Calculated properties

formula & symmetry & method & remark & result \\
\hline
VMn5Sn10Sb2 & F222, orthorhombic & r2SCAN+rVV10 & - & maximum local magnetic moment 3.64 Bohr magnetons; magnetisation μ_0M 0.13 T; absolute value of the spin polarization at E_F 21 % \\
Ni5O2(OH)4F2 & P2/m, monoclinic & r2SCAN+U & - & maximum local magnetic moment 1.75 Bohr magnetons; magnetisation μ_0M 0.16 T; energy by which FM order is favored over the best competing order -46 meV per magnetic atom \\
LiCo15(TeO3)8F16 & P1, triclinic & r2SCAN+U & the magnetic order is undecided & maximum local magnetic moment 3.02 Bohr magnetons; magnetisation μ_0M 0.03 T; energy by which FM order is favored over the best competing order -10 meV per magnetic atom \\
Li4Pr4OsMo7O32 & P1, triclinic & r2SCANh & 4f moments left out; the magnetic order is undecided & maximum local magnetic moment 0.73 Bohr magnetons; magnetisation μ_0M 0.04 T \\
MgFeO2 & I4_1/amd, tetragonal & r2SCAN meta-GGA & - & maximum local magnetic moment 3.37 Bohr magnetons; magnetisation μ_0M 0.00 T \\
LiNb8O16 & P-1, triclinic & r2SCANh & - & maximum local magnetic moment 0.06 Bohr magnetons; magnetisation μ_0M 0.03 T \\
NaLi2Sc5W10Mo2 & P4mm, tetragonal & r2SCAN meta-GGA & the magnetic order is undecided & maximum local magnetic moment 0.69 Bohr magnetons; magnetisation μ_0M 0.00 T; absolute value of the spin polarization at E_F 0.00 %; energy by which FM order is favored over the best competing order -0.3 meV per magnetic atom \\
Fe7Co4Ga & P4/mmm, tetragonal & r2SCAN meta-GGA & the magnetic order is undecided & maximum local magnetic moment 3.08 Bohr magnetons; magnetisation μ_0M 0.00 T; absolute value of the spin polarization at E_F 0.00 %; energy by which FM order is favored over the best competing order -2 meV per magnetic atom \\
Li5MnN2 & Pmmm, orthorhombic & r2SCAN meta-GGA & - & maximum local magnetic moment 3.18 Bohr magnetons; magnetisation μ_0M 0.00 T; absolute value of the spin polarization at E_F 0.00 %; energy by which FM order is favored over the best competing order -180 meV per magnetic atom \\
Ti7V2Sn2C8 & R-3m, rhombohedral & r2SCAN meta-GGA & the magnetic order is undecided & maximum local magnetic moment 0.40 Bohr magnetons; magnetisation μ_0M 0.06 T; absolute value of the spin polarization at E_F 14 %; energy by which FM order is favored over the best competing order 0.0 meV per magnetic atom \\
Hf5Te6 & P-3m1, trigonal & r2SCAN+rVV10 & the magnetic order is undecided & maximum local magnetic moment 0.20 Bohr magnetons; magnetisation μ_0M 0.05 T; absolute value of the spin polarization at E_F 42 %; energy by which FM order is favored over the best competing order 0.3 meV per magnetic atom \\
Rb3Zr2I7 & Amm2, orthorhombic & r2SCAN+rVV10 & - & maximum local magnetic moment 0.33 Bohr magnetons; magnetisation μ_0M 0.02 T; energy by which FM order is favored over the best competing order 316 meV per magnetic atom \\
Tl6Ti5Nb7O30 & Cm, monoclinic & r2SCAN meta-GGA & the magnetic order is undecided & maximum local magnetic moment 0.06 Bohr magnetons; magnetisation μ_0M 0.02 T; absolute value of the spin polarization at E_F 74 %; energy by which FM order is favored over the best competing order 1 meV per magnetic atom \\
LuCoP & Pnma & r2SCAN meta-GGA & - & maximum local magnetic moment 1.09 Bohr magnetons; magnetisation μ_0M 0.25 T; absolute value of the spin polarization at E_F 30 %; energy by which FM order is favored over the best competing order 29 meV per magnetic atom \\
Ca33Mn4SnO38 & R3 & r2SCAN+U & the magnetic order is undecided & maximum local magnetic moment 4.37 Bohr magnetons; magnetisation μ_0M 0.00 T; energy by which FM order is favored over the best competing order 0.0 meV per magnetic atom \\
Fe19As10 & P4, tetragonal & r2SCAN meta-GGA & - & maximum local magnetic moment 2.96 Bohr magnetons; magnetisation μ_0M 1.49 T; absolute value of the spin polarization at E_F 31 %; energy by which FM order is favored over the best competing order 5 meV per magnetic atom \\